[RPBE + defect scattering theory] cubic Cu (Fm-3m, cubic), off-center O on the Cu site: residual resistivity in the dilute limit = 7.72 μΩ cm per at.%
[r²SCAN+rVV10//rev-vdW-DF2] adsorbed SiF2CH3 on Si-terminated TaSi2(10-12) (remark: the same calculation in rev-vdW-DF2 missed its lab check): formation energy (against CH4(g), SiH4(g), HF(g) and H2(g)) = -3.16 eV
[transition-state theory on optB88-vdW//r²SCAN+rVV10] bare tungsten(110), reaction SiMe2(C2H4CF3)(NMe2) → SiC6H13NF3* + CH3* (SiMe2(C2H4CF3)(NMe2) = (dimethylamino)dimethyl(3,3,3-trifluoropropyl)silane), supercell area 1.13 nm², p_gas = 10 Pa (remark: r2SCAN+rVV10 missed its lab check on sticking probabilities; with estimated vibrations): log10 of the rate constant of the reaction from the adsorbed state in s⁻¹ (250 °C) = 2.8
[r²SCAN+rVV10] otherwise H-terminated Ge(001)-(2×1), reaction Cl* + H* → HCl(g) (recombinative desorption; both atoms leave one Ge atom) with both atoms from the first of two neighbouring top atoms that aren't dimerised (GeH-Cl and SnH-H), 2.56 nm² surface cell: zero-point correction to the activation barrier = -0.10 eV, zero-point correction to the reaction energy (to the separated products) = -0.05 eV
[PBEsol ΔSCF on r²SCAN+rVV10 geometries] bare GaAs(110), C atom (in C2H5; bonded to 3 H and C) of reacted ZnEt2 (split into C2H5Zn (on As) and C2H5 (on Ga)), coverage 0.74 per nm² (remark: not checked against measurements; other products may be lower): core-level C 1s binding-energy shift (relative to C bonded to 3 H and C in gaseous ZnEt2) = -1.10 eV
[ωB97M-V//ωB97X-D3(BJ)] gas-phase dissociation TaCl3(OtBu)⁻ → TaCl3 + OtBu⁻ (remark: not checked against measurements; spin-contaminated; a ground state's spin is unsure): dissociation energy at 0 K = 4.41 eV
[vdW-DF2] tricarbonyl(1,3-cyclohexadiene)ruthenium adsorbed on bare Ru(0001), molecular adsorption, coverage 0.99 nm⁻² (remark: the same calculation in r2SCAN+rVV10 missed its lab check; at best metastable, as a reacted form is lower in r2SCAN+rVV10): adsorption energy (negative if bound) = -1.42 eV
[rev-vdW-DF2//r²SCAN+rVV10] hydroxylated monoclinic ZrO2(-111), with 4.5 bridging OH per nm², reaction [C2H3O2]* + Hf(NMe2)4 → NMe2* + [C2H3O2]Hf(NMe2)3* (Hf(NMe2)4 = tetrakis(dimethylamido)hafnium) at a full inhibitor layer of acetic acid (bound by AcOH + OH* → C2H3O2* + H2O; 4.5 per nm²), less one molecule per cell,, 1.33 nm² cell (remark: not checked against measurements; in the adsorbed product the ligand only bridges to the surface): reaction energy (from the separated reactants to the adsorbed products) = -0.20 eV
[ωB97X-D3(BJ)] gaseous Ti(O)H2, name: dihydridooxotitanium: harmonic wavenumber (mode 1 of 6 in ascending order) = 394 cm-1, harmonic wavenumber (mode 2 of 6 in ascending order) = 537 cm-1, harmonic wavenumber (mode 3 of 6 in ascending order) = 648 cm-1, harmonic wavenumber (mode 4 of 6 in ascending order) = 1136 cm-1, harmonic wavenumber (mode 5 of 6 in ascending order) = 1719 cm-1, harmonic wavenumber (mode 6 of 6 in ascending order) = 1773 cm-1
[HSE06 on r²SCAN geometries] amorphous Al2O3 with one added In atom, Fermi level at the middle of the band gap (remark: not checked against measurements; a learned potential made the glass): most stable charge state = 1 e
[ωB97M-V//r²SCAN+rVV10] OH-terminated amorphous Al2O3 (7.2 OH nm⁻²), reaction O-H* + Mo(NtBu)2(NMe2)2 → O-Mo(NtBu)2(NMe2)* + HNMe2 (Mo(NtBu)2(NMe2)2 = bis(tert-butylimido)bis(dimethylamido)molybdenum) at a full inhibitor layer of butylphosphonic acid (bound by BuPO3H2 + OH* → PC4H10O3* + H2O; 5.4 per nm²), less one molecule per cell,, 1.11 nm² supercell (remark: not checked against measurements; crowded by its periodic images; from a constrained structure, not a true saddle; one patch of a glass that a learned potential made; the reference layer relaxed to a lower form; the slab has a lower form): activation barrier (from the adsorbed state) = 8.14 eV
[r²SCAN] w-GaN:Sc with Sc at 8.33% of cation sites, (0001) film, -3% biaxial strain, one Ga44Sc4N48 SQS (remark: not checked against measurements): longitudinal sound speed along c at open circuit = 8.31 km/s
[r²SCAN+rVV10] free-standing wurtzite (P6_3mc) GaN(10-10) slab with 8 cation layers, before adsorption (remark: not checked against measurements): polar displacement in the film's middle as a share of the bulk's (along the bulk's direction) = 100 %, polar displacement of the cations relative to the anions in the film's middle (in-plane magnitude) = 0.643 Å, polar displacement of the cations relative to the anions in the film's middle (out-of-plane magnitude) = 0.000 Å
[rev-vdW-DF2//r²SCAN+rVV10] OH-terminated amorphous HfO2 (6.7 OH nm⁻²), reaction O-H* + Hf(NEtMe)4 → O-Hf(NEtMe)3* + HNEtMe (Hf(NEtMe)4 = tetrakis(ethylmethylamido)hafnium) at a full inhibitor layer of aniline (bound by aniline + OH* → C6H6N* + H2O; 4.2 per nm²), 1.19 nm² supercell (remark: not checked against measurements; a surface atom is drawn up, over an unknown barrier; one patch of a glass that a learned potential made): reaction energy (from the separated reactants to the adsorbed products) = 0.24 eV, reaction energy (from the separated reactants to the separated products) = 0.48 eV
[scalar-relativistic PBE0] rubidium–rhenium neutral-atom pair in isolation, lowest state found, impact parameter b = 0, vs. E_cm (remark: not checked against measurements; lacks spin-orbit coupling, which matters here): distance of closest approach (at 1 eV) = 2.387 Å, distance of closest approach (at 3 eV) = 2.080 Å, distance of closest approach (at 10 eV) = 1.742 Å, distance of closest approach (at 30 eV) = 1.478 Å, distance of closest approach (at 100 eV) = 1.186 Å
[HSE06] vacant O site near the interface of the HfO2/SiO2 stack on the (001) face of Si, 0.5 Å into the amorphous SiO2 from interface 2, the first interface of SiO2 with HfO2, at a site bonded to 2 Hf + 1 Si, Fermi level at the VBM of Si, against O2 molecules (remark: one site in one model; a nearby site is lower; a lower state of another sort isn't counted; not checked against measurements): formation energy (charge +1) = 5.37 eV